Simulation summary

| Formula | Space group | Method | Remark | Atomic volume [Å³/atom] |
|---|---|---|---|---|
| Zn₂NH | Fddd | DFT-PBEsol | doubtful: it relaxed to a cell whose proportions differ from the given one's by over 8% | 10.1 |